DFT results

β-Al₀.₂₅In₀.₂₅Ga₁.₅O₃/β-Al₀.₅In₀.₂₅Ga₁.₂₅O₃ interface, (2̄01) orientation, at the in-plane lattice constant of β-Al₀.₂₅In₀.₂₅Ga₁.₅O₃ | a dielectric-dependent hybrid+SOC | Ec(β-Al₀.₅In₀.₂₅Ga₁.₂₅O₃) - Ec(β-Al₀.₂₅In₀.₂₅Ga₁.₅O₃) 0.172 eV | calculated energy gap of β-Al₀.₂₅In₀.₂₅Ga₁.₅O₃ 4.949 eV | calculated energy gap of β-Al₀.₅In₀.₂₅Ga₁.₂₅O₃ 5.067 eV
InAs/Al₀.₉₃₇₅Ga₀.₀₆₂₅As₀.₃₁₂₅Sb₀.₆₈₇₅ interface, (001) orientation, at the in-plane lattice constant of InAs | HSE06+SOC | Ec(Al₀.₉₃₇₅Ga₀.₀₆₂₅As₀.₃₁₂₅Sb₀.₆₈₇₅) - Ec(InAs) 1.231 eV | Ev(InAs) - Ev(Al₀.₉₃₇₅Ga₀.₀₆₂₅As₀.₃₁₂₅Sb₀.₆₈₇₅) -0.132 eV | calculated energy gap of InAs 0.300 eV | calculated energy gap of Al₀.₉₃₇₅Ga₀.₀₆₂₅As₀.₃₁₂₅Sb₀.₆₈₇₅ 1.398 eV